First-principles data

Formula  Space group  Method  Lowest optical phonon frequency at Γ (imaginary shown as negative) [cm⁻¹]
hexagonal LiYbGa  P6̄m2, No. 187  MACE-MPA-0 (machine-learned potential)  41.95
orthorhombic Al₂NP  Pmn2₁, No. 31  PBEsol  83.39
orthorhombic ReFe₂Si₃  Cmmm, No. 65  LDA  99.07
tetragonal Co₄CdIn₃  P4/mmm, No. 123  PBEsol  79.40